Simulation summary

O_i point defect near the interface of a-ZrO2 on a-Al2O3, at a depth of 2.6 Å in amorphous Al2O3 from interface 2, bonded to 2 Al + 1 O for q = +2 and to 3 Al for q = -2 by r2SCAN (remark: one site in one model; a metastable level in HSE06; the defect moves or rebonds away from this site; its depth differs with its charge; the same calculation in HSE06 missed its lab check) -> ε(0/-1) − E_VBM, a-ZrO2 1.18 eV
O_i point defect near the interface of a-ZrO2 on a-SiO2, 0.6 Å deep in the amorphous ZrO2 measured from interface #1, number of bonds: 2 to O for charge +2 e, 2 to Si and 1 to Zr for charge -2 e by HISS (remark: one site in one model; a metastable level in HSE06; includes a wider rearrangement of the stack; the defect moves or rebonds away from this site; not converged with the cell's size; an unsure charge correction; its depth differs with its charge; the same calculation in HSE06 missed its lab check) -> ε(-1/-2) − E_VBM, a-ZrO2 1.47 eV